With RPBE + defect scattering theory, we obtain for the Ni$_\text{Ta}$ defect in TaSi$_{2}$ in P6$_{2}$22 (remark: not checked against measurements) a Tr(Δρ$_{0}$)/(3c) (c → 0) of 83.4 μΩ cm per at.%.

With ωB97M-V//r²SCAN+rVV10, we obtain for the etch step *Ga + *OH + HCl(g) → *Ga-Cl + H2O(g) (HCl turning OH into H2O) on GaN(0001), with OH on three in four of the top Ga atoms and H2O on the rest (1.05 nm² cell) (remark: not checked against measurements; other bonds change too; the polar slab has an unscreened field; the surface is metastable, as it has a lower form) a ΔE$_{r}$ from isolated reactants to desorbed products of -0.23 eV and an energy change from the separated reactants to the products as adsorbed, desorption not included of -0.57 eV.

With scalar-relativistic PBE0, we obtain for the B–Sn pair (neutral atoms, isolated) (lowest electronic state found, relative to the separate atoms) (remark: not checked against measurements) an interatomic potential at 0.125 Å of 11356.6 eV, an interatomic potential at 0.15 Å of 8277.5 eV, an interatomic potential at 0.2 Å of 4880.0 eV, an interatomic potential at 0.25 Å of 3071.2 eV, an interatomic potential at 0.3 Å of 2018.3 eV and an interatomic potential at 0.35 Å of 1386.1 eV.

With rev-vdW-DF2//r²SCAN+rVV10, we obtain for the ligand transfer F* + AlCl(CH3)2 → Cl* + AlF(CH3)2, which hands Cl to a top Zr atom (originally bonded to 5 F and 3 O) on F-terminated m-ZrO$_{2}$(-111) (18.0 F nm⁻²) (1.33 nm² cell) (remark: not checked against measurements; the starting site has a lower form; the surface is metastable, as it has a lower form) a reactant adsorption energy before reaction (negative means binding) of -1.19 eV, an energy change from the separated reactants to the products as adsorbed, desorption not included of -1.11 eV and a net reaction energy including product desorption, relative to the separated reactants, for the lowest-energy surface form found of 0.16 eV.

With one-shot HSE06 on r²SCAN+rVV10 orbitals and geometries, we obtain for a vacuum-separated Hf$_{0.5}$Zr$_{0.5}$O$_{2}$ (010) slab containing 6 cation planes and constructed from the non-centrosymmetric orthorhombic structure (space group Pca2_1) (polar axis c, Hf and Zr in alternate planes, with 1 × (O replaced by 2 F) on each face per 27 Å² cell) (remark: not checked against measurements; the k-mesh can miss a band edge) an electron affinity measured from the bulk E$_{C}$ to the mean of the two surface vacuum levels of 3.88 eV.

Calculations on an isolated pair of neutral Ge and Os atoms (lowest electronic state found, relative to the separate atoms) with scalar-relativistic MP2 (remark: not checked against measurements) yield an interatomic potential at 0.9 Å of 290.4 eV.

With r²SCAN-D4//PBE0-D3(BJ), we obtain for the gas-phase reaction GaBr3 + NH3 → GaBr2(NH2) + HBr (remark: not checked against measurements) a ΔrH(298 K) of 71.6 kJ mol⁻¹.

Calculations on the reaction O-H* + (O)2AlEt* → (O)3Al* + C2H6 (later ligand exchange; following O-H* + AlEt3 → O-AlEt2* + C2H6 and then O-H* + O-AlEt2* → (O)2AlEt* + C2H6; the grafted Al is bonded to one Al, two O and one OH of the surface) on hydroxylated α-Al2O3(0001), with 15.3 bridging OH per nm² (1.37 nm² cell) with ωB97M-V//r²SCAN+rVV10 (remark: r2SCAN+rVV10 missed its lab check on barriers) yield a ΔE‡ of 2.12 eV.

Calculations on the etch step *Hf + *OH + HF(g) + H2O(g) → *Hf-F + H2O(g) + H2O(g) (HF turning OH into H2O, with H2O as the proton's relay) on hydroxylated monoclinic HfO$_{2}$(-111) (2.3 terminal OH nm⁻², 2.3 bridging OH nm⁻²) (1.31 nm² cell) with ωB97M-V//r²SCAN+rVV10 (remark: not checked against measurements; a better way to the gas may need less; no saddle was found; the barrier from the intact adsorbed state is unknown) yield a maximum energy climb along the path through desorption, from any state to a later one of 2.49 eV.

With r²SCAN+rVV10, we obtain for the reaction Ge (adatom) + Si (top layer) → Ge (top layer) + Si (adatom) (an adatom's exchange into the top layer) on clean Si$_{0.75}$Ge$_{0.25}$(001)-(2×1), coherently strained to the Si lattice constant (−1.0%) (2.36 nm² cell) (remark: not checked against measurements; a spin crossing wasn't calculated; one random arrangement of the alloy) a ΔE‡ of 1.27 eV and a reverse barrier height E$_{b}$,rev of 1.00 eV.

Calculations on gaseous ClCO (name: chloroformyl radical) with ωB97X-D3(BJ) yield a ZPE correction of 0.185 eV.

Calculations on Y-substituted wurtzite GaN (33.3% cation-site substitution) ((0001) film at -1% biaxial strain, one quasi-random Ga32Y16N48 cell, uniform polarization reversal through the layered hexagonal structure) with DFT-r2SCAN (remark: not checked against measurements) yield a switching barrier E$_{b}$ of 358.7 meV per formula unit and an energy offset of the reversed-polarization state from the starting state, without dopant migration of 1.1 meV per formula unit.

Calculations on the conversion of RhF$_{6}$(g) + 3 H$_{2}$(g) into elemental Rh(s) + 6 HF(g) with ωB97M(2) with measured sublimation enthalpies (remark: the same calculation in ωB97M-V missed its lab check) yield a ΔH$_{r}$ at 298 K of -9.75 eV.

With transition-state theory on r²SCAN+rVV10, we obtain for pentakis(dimethylamido)tantalum adsorbed on a full inhibitor layer of bis(dimethylamino)dimethylsilane (bound by SiMe2(NMe2)2 + H* → SiC4H12N* + C2H7N; 2.1 per nm²), less one molecule per cell, on a-SiO$_{2}$ with a surface OH coverage of 4.1 per nm² (1.45 nm² cell, gas at 10 Pa) (remark: not checked against measurements; one patch of a glass that a learned potential made; the reference layer relaxed to a lower form; the slab has a lower form; with estimated vibrations) a log10 θ$_{mol}$,eq (fractional, non-reactive) at 250 °C of -8.5.

Calculations on an O atom (bonded to 3 Ga; 2.72 Å from the defect) at an O vacancy holding two H (charge +2; as one H on metal and a hydroxyl; the missing O was bonded to 3 Ga; nearest metals Ga at 1.8 Å, Ga at 1.9 Å, Ga at 2.4 Å, Ga at 3.1 Å and Ga at 3.5 Å) in amorphous-phase Ga$_{2}$O$_{3}$ with DFT-r2SCAN (remark: such values missed their lab check; a learned potential made the glass) yield a ¹⁷O QCC (C_Q) of 4.79 MHz and an EFG tensor asymmetry of 0.51.

With a collision-limit estimate on ωB97M(2)//PBE0-D3(BJ) with Lindemann falloff, we obtain for the gas-phase reaction vtms → Si(CH3)2(CHCH2) + CH3 (vtms: vinyltrimethylsilane, SiC5H12) (remark: not checked against measurements) an upper bound on the rate constant as log10(k/s⁻¹), 300 °C, 100 Pa N$_{2}$ of -16.3.

Calculations on the reaction P-O + HF → P-F + H-O of one molecule with one P-O bond in phosphorus-doped oxide (PSG) with 1 P per 8 Si (Si$_{32}$P$_{4}$O$_{74}$ cell) (at one 1.59 Å bond picked for a low product, with the attacked P bonded to 4 O, and the leaving O to 2 P at an angle of 132° to the bond, at the transition state) with r²SCAN+rVV10 (remark: the glass is a bond-switching model; other bonds change too; the highest of 2 saddles; the H passes by way of another atom; a higher saddle may lie on the way) yield a Bader effective charge of the P being attacked of 3.84 e, a QTAIM charge of the leaving O atom of -1.50 e, a Bader charge of the molecule-derived F of -0.80 e and a Bader charge of the transferred hydrogen of 0.70 e.

With PBE0-D3(BJ)/SMD//B3LYP-D4, we obtain for the cleavage of the Si–Ge bond by aqueous F⁻ in the Si(GeH$_{3}$)$_{2}$F-GeH$_{3}$ cluster model of SiGe (3 further explicit waters, etchant at 1 mol/L, associative path) (remark: this method missed its lab check; no saddle was found, so a constrained structure stands in for it; in ωB97M-V/SMD it lies below a neighboring minimum, so is no barrier from that side) a G(TS1) − G(separated reactants) for Si–F formation at 25 °C of 35.7 kJ mol⁻¹ and a G$_{rel}$ of the 3rd TS (Si-O bond-forming step, T = 25 °C, zero at separated reactants) of 58.9 kJ mol⁻¹.

Calculations on Nb on Mo's site in free-standing monolayer MoS2 (2H) under 2% biaxial tension with DFT-HSE06 yield a preferred charge state when the Fermi level lies at the middle of the band gap of -1 e, a largest stable q (signed) of 0.00 e and a stable charge state, min. of -1 e.

Calculations on solid Rh(hfac)(C2H4)2 (molecular crystal, space group Pnma, 4 formula units per primitive cell) with rev-vdW-DF2 yield a mean bond length ⟨d(Rh–O)⟩ of 2.061 Å, a mean bond length ⟨d(Rh–C)⟩ of 2.125 Å, an intermolecular d$_{min}$(F···H) of 2.46 Å, an intermolecular d$_{min}$(C···H) of 2.80 Å, a closest approach of hydrogen atoms in different molecules of 2.26 Å and a closest approach of rhodium atoms in different molecules of 4.03 Å.

With RPBE//r²SCAN+rVV10, we obtain for the reaction ZnH* + F* + H2(g) → ZnH2* + HF(g) at a top Zn atom (originally bonded to 5 F) on ZnF$_{2}$(110) (1.65 nm² cell) (remark: not checked against measurements; a state may be metastable) a ligand-uptake reaction energy of 0.94 eV.

With ωB97M-V//ωB97X-D3(BJ), we obtain for TaCl$_{4}$(OCH$_{2}$CF$_{3}$)⁺(g) dissociating from its rearranged geometry to TaCl$_{3}$(OCH$_{2}$CF$_{3}$)⁺(g) and Cl(g) (remark: not checked against measurements) a D(0 K) of 0.61 eV.

Calculations on substitutional N on the O site in amorphous In-Ga-O (In:Ga = 3:1) (charge 0, with N bonded to Ga at 1.97 Å, Ga at 1.98 Å, In at 2.15 Å) with DFT-r2SCAN (remark: a learned potential made the glass) yield an atoms-in-molecules (AIM) charge on that nitrogen atom of -1.15 e.

Calculations on oxygen vacancy in 5:1:3 amorphous In-Ga-Zn oxide (In:Ga:Zn cation ratio) (168-atom sample no. 5) with DFT-HSE06 (remark: a learned potential made the glass; not checked against measurements) yield a macroscopic migration barrier, highest saddle on the easiest long-range path minus deepest-site energy, q = +2 of 1.32 eV.